harmonic transition-state theory on optB88-vdW//rev-vdW-DF2 predicts that the reaction MoH2(EtCp)* → MoH2* + (EtCp)* on Mo(110) (remark: the same calculation in rev-vdW-DF2 missed its lab check on barriers; a much lower path may exist; DFT didn't follow the whole path) has a log10 of the forward rate constant in s⁻¹ (200 °C) of -2.7, a log10 of the forward rate constant in s⁻¹ (300 °C) of 0.0, a log10 of the forward rate constant in s⁻¹ (400 °C) of 1.9 and a log10 of the backward rate constant in s⁻¹ (300 °C, per site at unit coverages) of 0.8. harmonic transition-state theory on RPBE//rev-vdW-DF2 predicts that c-[CCH2CH2CHCHCH2CHCH]* + O* → c-[CCCH2CH2CHCHCH2CH]* + OH* on Rh(211) has a log10 of the forward rate constant in s⁻¹ (200 °C, per site at unit coverages) of -2.6, a log10 of the forward rate constant in s⁻¹ (300 °C, per site at unit coverages) of 0.1, a log10 of the forward rate constant in s⁻¹ (400 °C, per site at unit coverages) of 2.1 and a log10 of the backward rate constant in s⁻¹ (300 °C, per site at unit coverages) of -0.8. harmonic transition-state theory on r²SCAN+rVV10//rev-vdW-DF2 gives the reaction Pt(CH3)3(Cp)* → Pt(CH3)3* + (Cp)* on Si-terminated PtSi(011) (axes b < a < c) (remark: the same calculation in rev-vdW-DF2 missed its lab check on barriers; the path may rise further; only an estimate, as no saddle converged) a log10 of the forward rate constant in s⁻¹ (200 °C) of 6.0, a log10 of the forward rate constant in s⁻¹ (300 °C) of 7.3, a log10 of the forward rate constant in s⁻¹ (400 °C) of 8.2, a log10 of the backward rate constant in s⁻¹ (300 °C, per site at unit coverages) of -12.4 and a log10 of the reaction probability per collision from the gas (300 °C) of -1.7. harmonic transition-state theory on r²SCAN+rVV10//rev-vdW-DF2 gives the surface reaction SiH3CH2CHCH2(a) → CH2CHCH2(a) + SiH3(a) over Si-terminated IrSi(011) (axes b < a < c) (remark: the same calculation in rev-vdW-DF2 missed its lab check on barriers; a pose with a barely broken bond is lower; it probably has a faster way to split) a log10 of the forward rate constant in s⁻¹ (200 °C) of -0.4, a log10 of the forward rate constant in s⁻¹ (300 °C) of 1.9 and a log10 of the forward rate constant in s⁻¹ (400 °C) of 3.5. harmonic transition-state theory on rev-vdW-DF2 gives the dissociation of Ta(NH)F3* into TaNF3* and H* on N-terminated ε-TaN(10-11) (remark: this method missed its lab check on barriers) a log10 of the forward rate constant in s⁻¹ (200 °C) of 5.6, a log10 of the forward rate constant in s⁻¹ (300 °C) of 6.9, a log10 of the forward rate constant in s⁻¹ (400 °C) of 7.9 and a log10 of the backward rate constant in s⁻¹ (300 °C, per site at unit coverages) of -0.9. harmonic transition-state theory on r²SCAN+rVV10//rev-vdW-DF2 predicts that the reaction Si2H6* → 2 SiH3* on Si-terminated CoSi2(111) precovered with 1.8 PF3 per nm² (in-plane cell area 1.12 nm²) (remark: the same calculation in rev-vdW-DF2 missed its lab check on clean surfaces' barriers) has a log10 of the forward rate constant in s⁻¹ (200 °C) of 2.6, a log10 of the forward rate constant in s⁻¹ (300 °C) of 4.1, a log10 of the forward rate constant in s⁻¹ (400 °C) of 5.1, a log10 of the backward rate constant in s⁻¹ (300 °C, per site at unit coverages) of -9.7 and a log10 of the reaction probability per collision from the gas (300 °C, if the layer doesn't block it) of -7.7. harmonic transition-state theory on RPBE//rev-vdW-DF2 gives SiH2Cl2(a) → SiH2Cl(a) + Cl(a) on the (110) face of CsCl-prototype RuSi terminated by both Ru and Si (remark: it probably has a faster way to split) a log10 of the forward rate constant in s⁻¹ (200 °C) of 2.2, a log10 of the forward rate constant in s⁻¹ (300 °C) of 4.1, a log10 of the forward rate constant in s⁻¹ (400 °C) of 5.3, a log10 of the backward rate constant in s⁻¹ (300 °C, per site at unit coverages) of 7.0 and a log10 of the reaction probability per collision from the gas (300 °C) of -5.9. harmonic transition-state theory on RPBE//rev-vdW-DF2 gives detachment of the CCHCHCHCH ring from Ir(cyclo[CCHCHCHCH])(C2H4)2* on Ir(111), with the ring and Ir(C2H4)2 both remaining adsorbed (remark: the saddle has no imaginary mode on a rigid slab; the saddle is mainly another motion than the bond's breaking) a log10 of the forward rate constant in s⁻¹ (200 °C) of 6.7, a log10 of the forward rate constant in s⁻¹ (300 °C) of 8.0, a log10 of the forward rate constant in s⁻¹ (400 °C) of 8.9 and a log10 of the backward rate constant in s⁻¹ (300 °C, per site at unit coverages) of 10.9. harmonic transition-state theory on rev-vdW-DF2 predicts that the reaction (EtCp)* → cyclo[C(CHCH3)CHCHCHCH]* + H* on Ni/Si-terminated NiSi(111) (remark: this method missed its lab check on barriers; the barrier may be too low, as DFT didn't follow the whole path) has a log10 of the forward rate constant in s⁻¹ (200 °C) of 1.0, a log10 of the forward rate constant in s⁻¹ (300 °C) of 3.1, a log10 of the forward rate constant in s⁻¹ (400 °C) of 4.7 and a log10 of the backward rate constant in s⁻¹ (300 °C, per site at unit coverages) of 2.9. harmonic transition-state theory on rev-vdW-DF2 gives the reaction CH2* → CH* + H* on Al-terminated θ-CuAl2(001) (remark: this method missed its lab check on barriers; the surface itself rearranges) a log10 of the forward rate constant in s⁻¹ (200 °C) of 0.3, a log10 of the forward rate constant in s⁻¹ (300 °C) of 2.6, a log10 of the forward rate constant in s⁻¹ (400 °C) of 4.2 and a log10 of the backward rate constant in s⁻¹ (300 °C, per site at unit coverages) of 5.0. harmonic transition-state theory on optB88-vdW//rev-vdW-DF2 predicts that the reaction Al(N(CH3)2)2* → Al(N(CH3)2)* + N(CH3)2* on Al-terminated Al3Ti(110) (remark: the same calculation in rev-vdW-DF2 missed its lab check on barriers) has a log10 of the forward rate constant in s⁻¹ (200 °C) of 1.7, a log10 of the forward rate constant in s⁻¹ (300 °C) of 3.8, a log10 of the forward rate constant in s⁻¹ (400 °C) of 5.3 and a log10 of the backward rate constant in s⁻¹ (300 °C, per site at unit coverages) of 9.1. harmonic transition-state theory on optB88-vdW//rev-vdW-DF2 predicts that the reaction Ni(CH2CHCH)* → Ni* + CH2CHCH* on Ni-terminated δ-Ni2Si(100) (axes b < a < c) (remark: the same calculation in rev-vdW-DF2 missed its lab check on barriers; the saddle has no imaginary mode on a rigid slab) has a log10 of the forward rate constant in s⁻¹ (200 °C) of 9.1, a log10 of the forward rate constant in s⁻¹ (300 °C) of 9.8, a log10 of the forward rate constant in s⁻¹ (400 °C) of 10.3 and a log10 of the backward rate constant in s⁻¹ (300 °C, per site at unit coverages) of 10.3.